A15 PdV<sub>3</sub> by r2SCAN → DOS within ~0.4 eV of E<sub>F</sub> 1.280 states/eV per atom
hexagonal Ni<sub>2</sub>Pt<sub>2</sub>CoFe (No. 187), 1/1 superlattice by EAM (force field) → compression modulus 227 GPa
Co2Ir2Rh (P4/m), 1 + 1 superlattice by r2SCAN → calculated energy gap 0.0 eV
CoNiAlSi2 (P2/c), 2 + 2 superlattice by SevenNet-l3i5 (machine-learned potential) → atomic volume 13 Å³ per atom
rhombohedral Au<sub>3</sub>Rb<sub>2</sub>CsAs<sub>2</sub> (No. 166) by PBEsol → directionally averaged hole effective mass (harmonic mean) 0.566 mₑ
hexagonal BiHgSr (No. 186) by LDA → DOS within ~0.4 eV of E<sub>F</sub> 0.478 states/eV per atom
RhPt2 (I4/mmm) by PBEsol → atomic volume 15 Å³ per atom
2H-WTe2 (P63/mmc) by HSE06 (remark: doubtful: it includes the strain energy of another functional's geometry) → E<sub>form</sub> -0.1 eV/atom; vs expt.: WTe2 (Pmn21): formation enthalpy = -38 kJ/mol (single crystal, 298.15 K, fluorine combustion calorimetry)
trigonal Sr<sub>4</sub>Ag<sub>4</sub>AsPBi<sub>2</sub> (No. 156), 2/2 superlattice by HSE06 (remark: doubtful: it includes the strain energy of another functional's geometry) → E<sub>form</sub> -0.7 eV/atom
orthorhombic ordered AlSe<sub>0.5</sub>S<sub>0.5</sub> (No. 65), 1/1 superlattice by PBEsol → calculated energy gap 0.3 eV
tetragonal Rh<sub>2</sub>Ca<sub>2</sub>SiGeN<sub>2</sub> (No. 99), 1/1 superlattice by PET-OMat-S (machine-learned potential) → atomic volume 16 Å³ per atom
cubic NbAlO<sub>4</sub> (No. 227) by TASK (remark: doubtful) → directionally averaged hole effective mass (harmonic mean) 1.830 mₑ
cubic Co<sub>2</sub>MnGe (No. 225) by PBEsol → DOS within ~0.4 eV of E<sub>F</sub> 0.404 states/eV per atom, DOS spin polarization near E<sub>F</sub> 60.24 %, highest spin magnetic moment among all atomic sites 2.993 μ_B, magnetocrystalline anisotropy energy (MAE, easy axis positive) 0.000 meV/atom, magneto-crystalline anisotropy energy (MAE) per volume (positive values favour an easy axis) 0.000 MJ/m³, orbital magnetic moment μ<sub>L</sub> of the most magnetic species 0.016 μ_B; vs expt.: ordered moment = 3.61 μB (for Mn, spin moment, neutron scattering)
orthorhombic Pd<sub>2</sub>Ti<sub>2</sub>SiGe (No. 26), 4/4 superlattice by PBEsol → G<sub>H</sub> 85.76 GPa, Hill-averaged Young's modulus 221.2 GPa, Voigt-Reuss-Hill Poisson ratio ν<sub>VRH</sub> 0.290, longitudinal acoustic velocity (polycrystalline average) 6.152 km/s, S-wave velocity of the polycrystalline material 3.348 km/s, Debye characteristic temperature from elastic data 452.8 K
tetragonal Pt<sub>4</sub>IrCoMn<sub>2</sub> (No. 123), 1/1 superlattice by PET-OMat-S (machine-learned potential) → atomic volume 14 Å³ per atom
orthorhombic Cu<sub>4</sub>AgCoTa<sub>2</sub> (No. 25), 1/1 superlattice by r2SCAN → Ag–neighbour distance averaged over the 12 closest atoms 2.709 angstrom
tetragonal Ga<sub>8</sub>La<sub>2</sub>MgCa (No. 115), 1/1 superlattice by MACE-MPA-0 (machine-learned potential) → atomic volume 21 Å³ per atom
tetragonal CrInFBr<sub>2</sub> (No. 123) by r2SCAN → a-axis lattice constant 5.458 angstrom, unit-cell parameter c 3.952 angstrom, density 4.875 g cm⁻³, average distance from each atom to its closest neighbor 2.556 angstrom, Br–neighbour distance averaged over the 2 closest atoms 2.729 angstrom
tetragonal ZnFeZr<sub>2</sub> (No. 123) by MS1 → E<sub>form</sub> -0.3 eV/atom
Au2Ga (I4/mmm) by HSE06 → E<sub>form</sub> -0.1 eV/atom
cubic CoWTaTi (No. 216) by PBEsol → atomic volume 15 Å³ per atom
trigonal InFe<sub>2</sub> (No. 164) by PBEsol+DMFT → maximum long-time d-shell magnetic moment in the paramagnetic phase 2.040 μ_B, largest instantaneous d-shell moment m<sub>inst</sub> 2.438 μ_B
tetragonal MgGeSbAs (No. 81), 2/2 superlattice by r2SCAN → E<sub>form</sub> -0.2 eV/atom
BSe, free-standing 2D crystal, bilayer, parallel stacking, Se over B by HISS → calculated lowest direct bandgap 4.489 eV